First-principles data

Q: What does r2SCAN+rVV10 on rescaled rev-vdW-DF2 geometries give for substitutional Sc at the Cu site 1.0 Å below the Al-terminated θ-CuAl2(001) surface (off-site relaxation of Sc) (remark: the same calculation in rev-vdW-DF2 missed its lab check on pure metals; a whole plane shifted sideways, so it may depend on the slab's size)?
A: The substitution energy (Sc taken from solid Sc, Cu returned to solid Cu) is 0.32 eV.

Q: What does PBEsol on rescaled r2SCAN geometries give for P trapped at a vacancy of Si in RhSi (Pnma) (P adjacent to 6 Rh and 2 Si) (remark: not checked against measurements; the lowest interstitial has a host atom off its site, which may take a high barrier to reach; in the undisturbed crystal it would dissolve less, bind to vacancies more strongly and perhaps move faster)?
A: The binding energy of interstitial P to the vacancy (positive if they attract, without zero-point energy) is 5.71 eV and the binding energy of interstitial P to the vacancy (positive if they attract, with zero-point energy from r2SCAN) is 5.71 eV.

Q: What does TASK give for a Si dangling bond (backed by three C) with N in place of the Si near the interface of nitrided SiO2 on the polar faces of 4H-SiC (0.7 Å into 4H-SiC from interface 1, Si face (0001) of 4H-SiC against nitrided SiO2) (remark: one site in one model; the same calculation in HSE06 missed its lab check)?
A: The transition level above valence band of 4H-SiC (+1/0) is 0.51 eV, the transition level above valence band of 4H-SiC (0/-1) is 2.55 eV and the transition level above valence band of 4H-SiC (-1/-2) is 2.95 eV.

Task: estimate the r2SCAN+rVV10 result for the band of the Si-O stretch of OH bonded to Si (the 3rd highest in wavenumber of 3 such; one mode per cell) at the reacting site after the step (O)2Hf(NEtMe)2* + H2O → (O)2Hf(NEtMe)(OH)* + HNEtMe (earlier: Hf(NEtMe)4 binds at O-H and loses NEtMe as HNEtMe, then the grafted group loses NEtMe as HNEtMe to another O-H) on amorphous SiO2 with 4.1 OH per nm² (1.5 nm² cell) (remark: not checked against measurements; one small patch, and a learned potential made the glass; the product may have lower forms).
Answer: infrared intensity (per cell, field normal to the surface) 13 km/mol